Ag4Cr3FeO8 (space group R-3m) by PBE+U => heat of formation -1.44 eV atom⁻¹
tetragonal Ba2SrRu3O9 (barium strontium ruthenium oxide) (space group P4/mmm, no. 123) by MACE-MPA-0 (machine-learned potential) => average volume per atom 13.1 A^3/atom
trigonal KTlSnF6 (potassium thallium tin fluoride) (space group P3m1, no. 156) by DFT-PBE (remark: doubtful) => hole conductivity effective mass (directional harmonic mean) 1.882 m_e
TiSnSe4, sheet, +1.5% biaxial strain in its plane by DFT-r2SCAN => E_vac − EF 6.08 eV
monoclinic GeSnO2 (space group P21/m, no. 11) by HSE06@PBE => calculated minimum direct band gap 2.638 eV
orthorhombic TaNbW2 intermetallic (space group Pmmm, no. 47) by DFT-r2SCAN => lattice parameter a 3.223 Å, unit-cell parameter b 4.550 Å, c-axis lattice parameter 4.586 Å, calculated density 15.84 g cm⁻³, mean nearest-neighbour distance 2.788 Å
CsCl-type ZrCu by DFT-PBE => DOS within ~0.2 eV of EF 1.366 states/eV per atom, Fermi velocity averaged over the Fermi surface 3.019 10⁵ m/s
ZrMo2O8, sheet by DFT-r2SCAN => lattice parameter a 5.906 Å, mean nearest-neighbour distance 1.783 Å, geometric thickness (center to center of the outermost atoms) 6.936 Å, distance from molybdenum to the closest atom in its first coordination shell 1.684 Å, longest Mo bond length in the first coordination shell 1.800 Å